DFT results

HSE06 hybrid DFT predicts that B_Si–Va_Si in silicon (Si) (charge -1, spin 1, about C3v symmetry, nucleus: Si with 4 Si at 2.36 to 2.37 Å, 3.99 Å from the atom with the most spin, mean of 6 alike) (remark: the isotropic part lacks core polarization) has a ²⁹Si a_iso of -13.3 MHz and an anisotropic HF interaction constant b for ²⁹Si (defined by A∥ = a + 2b) of -2.00 MHz.